Simulation summary

fluorinated (-111) face of monoclinic-phase HfO2 carrying 18.3 fluorine atoms per square nanometer, surface Hf atom (bonded to 5 F and 2 O, and to O of the adsorbate; 1.0 Å below the adsorbate-free surface's top heavy atom) beside intact adsorbed SiMe3(OMe), adsorbate coverage of 0.76 per nm² / r²SCAN on r²SCAN+rVV10 geometries (remark: the surface is metastable, as it has a lower form; a bond of the surface opens) / Bader charge of Hf (ground state) 2.80 e
orthorhombic Pca2₁ ZrO2, in-plane lattice fixed to the polar phase's (101) plane at +3% biaxial strain, most stable orientation of this phase / r²SCAN+rVV10 (remark: not checked against measurements) / shortest edge of the pseudocubic cell 5.093 Å / middle edge of the pseudocubic cell 5.213 Å / longest edge of the pseudocubic cell 5.294 Å
substitutional bismuth on an tungsten site in a-W64B20N16, mean of the per-site values / PBEsol on r²SCAN geometries (remark: not checked against measurements; a learned potential made the glass; only 1 site gave a value; sites were chosen for an easy hop of the host's atom) / binding energy to a neighbouring W vacancy (positive if they attract) 1.40 eV
dissociation of adsorbed NH3 into adsorbed NH2 and H on NH-precovered Ru(10-15) (8.9 NH per nm²), periodic surface cell of 1.35 square nanometres / optB88-vdW//rev-vdW-DF2 (remark: the same calculation in rev-vdW-DF2 missed its lab check on clean surfaces' barriers) / activation barrier from the adsorbed reactant 1.34 eV / reverse activation barrier from the separately adsorbed products 1.59 eV / energy of the transition state relative to the gas-phase reactant 0.49 eV / energy of the transition state less that on the clean surface, both relative to the gas 0.93 eV
perovskite SrZrO3 with 1 Zn for Sr in 8 formula units, stress-free, space group Pm / DFT (PBEsol) (remark: not checked against measurements; its force constants are noisier than usual) / lowest zone-center optical phonon (40-atom cell, no LO-TO splitting) 72 cm-1 / highest zone-center optical phonon (40-atom cell, no LO-TO splitting) 781 cm-1
alpha-Al2O3, silver substituting for aluminum, charge +1, spin 1/2, about C1 symmetry, nucleus: O with 3 Al at 1.86 to 1.99 Å and 1 Ag at 1.96 Å, 1.96 Å from the atom with the most spin / PBEsol on HSE06 geometries / isotropic ¹⁷O hyperfine coupling a -8.92 MHz / axial ¹⁷O hyperfine coupling b (A∥ = a + 2b) -4.97 MHz / quadrupole coupling eQVzz/h of ¹⁷O -7.14 MHz / net spin on the atom (in its Voronoi cell) 0.026 electrons
β-Ga2O3, carbon substituting for oxygen complexed with lithium substituting for gallium, charge +1, spin 1/2, on the Ga site with 6 O at a mean 2.00 Å and the O site with 4 Ga at a mean 2.01 Å, about Cs symmetry, nucleus: Ga with 5 O at 1.91 to 2.00 Å, 3.41 Å from the atom with the most spin, mean of 2 alike / r²SCAN on HSE06 geometries (remark: this charge is never the stable one; the isotropic part lacks core polarization; in a test radical the isotropic part was over 25% off the all-electron value) / isotropic ⁶⁹Ga hyperfine coupling a 28.4 MHz / axial ⁶⁹Ga hyperfine coupling b (A∥ = a + 2b) 1.63 MHz
In-Ga-O in the amorphous phase (In:Ga at. ratio 3:1), O atom (bonded to 3 In and 1 Ga; 2.59 Å from the defect) at interstitial H (charge +1; as a hydroxyl; nearest metals Ga at 2.4 Å, In at 2.6 Å, In at 2.7 Å, In at 2.8 Å and In at 3.1 Å) / HSE06 on r²SCAN geometries (remark: such values missed their lab check; a learned potential made the glass) / quadrupole coupling C_Q of ¹⁷O 2.40 MHz
In-Ga-Zn oxide (amorphous, 2:1:1 metal atomic ratio), O atom (bonded to 3 In; 3.58 Å from the defect) at an O vacancy with one H 2.9 Å away (charge -1; as H on metal; the missing O was bonded to 2 In, 1 Ga and 1 Zn; the metals nearest to the vacant site are Ga at 1.6 Å, In at 1.9 Å, Zn at 2.3 Å, In at 2.3 Å and Zn at 3.0 Å) / HSE06 on r²SCAN geometries (remark: such values missed their lab check; a learned potential made the glass; it may ionize in a larger cell; metals trap two of the electrons, and in HSE06 such forms are almost never as stable as charge +1) / quadrupole coupling C_Q of ¹⁷O 4.35 MHz
In-Ga-O in the amorphous phase (In:Ga at. ratio 1:5), 60 Ga atoms, defect-free, melt-quenched sample 5 / DFT (r2SCAN) (remark: such values missed their lab check; a learned potential made the glass) / mean size of the quadrupole coupling C_Q of ⁷¹Ga (over all) 17.5 MHz / mean size of the quadrupole coupling C_Q of ⁷¹Ga (over the 34 bonded to 4 O) 17.2 MHz / mean size of the quadrupole coupling C_Q of ⁷¹Ga (over the 25 bonded to 5 O) 17.1 MHz
amorphous In-Ga-Zn oxide (In:Ga:Zn = 1:3:6), O atom (neighbours Zn at 1.94 Å (which has 3 O), Ga at 1.94 Å (4 O), Ga at 1.97 Å (4 O), Zn at 2.37 Å (4 O); 2.0 Å from the defect) at an O vacancy (charge +2; the missing O was bonded to 2 Ga and 1 Zn; nearest metals Ga at 1.6 Å, Ga at 2.0 Å, Zn at 2.4 Å, Ga at 3.3 Å and Zn at 3.3 Å), 1 eV broadening, energy scale calibrated to ZnO's measured peak / r²SCAN with a full core hole (remark: not checked against measurements; a learned potential made the glass; includes a lasting rearrangement of the glass) / peak cross-section of the O K-edge absorption (1st of 2 peaks) 1.22 Mb / peak cross-section of the O K-edge absorption (2nd of 2 peaks) 0.95 Mb
initially adsorbate-free monoclinic WO3(001) after uptake of 2.8 HCl per nm², removal of one surface atom as H2O(g), in-plane supercell area: 1.08 nm2 / RPBE//r²SCAN+rVV10 (remark: not checked against measurements; an upper bound) / removal energy (at the easiest site found, with any ligands taken from the surface) 0.38 eV
AlH(N(CH3)2)2 on the Al-terminated NiAl(100) surface / detailed balance with unit sticking on RPBE//rev-vdW-DF2 (remark: the same calculation in rev-vdW-DF2 missed its lab check on binding energies) / log10 of the desorption rate constant in s⁻¹ (200 °C) -0.1 / log10 of the desorption rate constant in s⁻¹ (300 °C) 3.4 / log10 of the desorption rate constant in s⁻¹ (400 °C) 5.8
I/W(110) with 1.2 I atoms nm⁻² adsorbed on the originally clean surface, in-plane supercell area: 0.85 nm2 / r²SCAN+rVV10 / mean Bader charge (added I bonded to 3 W) -0.41 e / mean I-W bond length (added I bonded to 3 W) 2.848 Å
the reaction CH2CHCH2* → CH2CHCH* + H* on Pt(111) / harmonic transition-state theory on RPBE//rev-vdW-DF2 / log10 of the forward rate constant in s⁻¹ (200 °C) 3.8 / log10 of the forward rate constant in s⁻¹ (300 °C) 5.4 / log10 of the forward rate constant in s⁻¹ (400 °C) 6.6 / log10 of the backward rate constant in s⁻¹ (300 °C, per site at unit coverages) 6.4
Zr diffusion along the coincidence interface of Cu(111) with C-terminated 3C-SiC(-1-1-1), periodic interface cell with 13:9 surface cells, 13.9° between the lattices, SiC strain -1.4% × -1.4% / DFT (r2SCAN) (remark: this method missed its lab check; an idealized interface) / activation energy including any defect formation (along [-101]) 1.59 eV / activation energy including any defect formation (along [1-21]) 1.59 eV / activation energy in the easiest direction minus the bulk's 0.04 eV / activation energy in the easiest direction minus the bulk's, plus the segregation energy -2.03 eV